First-principles data

Compound	Space group	System	Functional	Nearest-neighbour distance d<sub>NN</sub> of Ir (neighbour: Sb), charge +1 [Å]	off-centre displacement of the Ir atom at charge +1 [Å]	Nearest-neighbour distance d<sub>NN</sub> of Ir (neighbour: Sb), charge 0 [Å]	off-centre displacement of the Ir atom at charge 0 [Å]	Nearest-neighbour distance d<sub>NN</sub> of Ir (neighbour: Sb), charge -1 [Å]	off-centre displacement of the Ir atom at charge -1 [Å]
GaAlSb2	P-4m2	Ir on Ga's site, an ordered alloy	DD-RSH-CAM	2.54	0.04	2.53	0.25	2.53	0.19